TiWAs (P-62m, no. 189) by LAK → enthalpy of formation -0.38 eV atom⁻¹
CaBi2HfO6 (P-6m2, no. 187) by mBEEF (remark: doubtful) → hole conductivity effective mass (directional harmonic mean) 2.993 m_e
Ru7Al3 (C2/m, no. 12) by GGA-PBEsol → electronic density of states near the Fermi level (within about 0.2 eV) 0.781 states/eV per atom, Hill-averaged shear modulus G_H 106.8 GPa, VRH-averaged elastic modulus E 281.3 GPa, ν (Hill average) 0.317, polycrystalline longitudinal sound velocity 6.396 km s⁻¹, aggregate shear-wave velocity V_S 3.314 km s⁻¹
thortveitite-type indium disilicate, at 10 GPa by HSE → calculated E_g^dir 5.191 eV, median of the optical transition energies 13.51 eV
Mn2Li3Au3 (Pmmm, no. 47) by HISS (remark: not the ground state) → cell volume per atom 16.8 Å^3/atom
WGaCl6 (F-43m, no. 216) by HSE → electronic density of states near the Fermi level (within about 0.2 eV) 0.899 states/eV per atom
V5Se4 (I4/m), on the lattice of Ta5Se4 by HSE → calculated energy band gap 0.00 eV
GdCoPb5 (P4/mmm, no. 123), on the lattice of GdCoIn5 by PBEsol+U+SOC → magnetic moment 1.06 Bohr magnetons per atom
Mo6CoMn2Ni3 (P4mm, no. 99) by GGA-PBEsol (remark: doubtful) → magnetic moment 0.28 Bohr magnetons per atom
V6SnSi (Pm-3) by r²SCAN (remark: doubtful: the cells may be in different spin or electronic states, so their differences needn't come from the stated change) → electronic density of states near the Fermi level (within about 0.2 eV) 1.389 states/eV per atom, Hill-averaged shear modulus G_H 51.83 GPa, VRH-averaged elastic modulus E 142.3 GPa, second-order elastic constant C11 255.6 GPa, second-order elastic constant C12 152.6 GPa, second-order elastic constant C44 52.05 GPa
Hf2Te (Cmcm, no. 63) by GGA-PBEsol → cell volume per atom 21.1 Å^3/atom
2H-niobium disulfide by DFT-LDA → cell volume per atom 18.3 Å^3/atom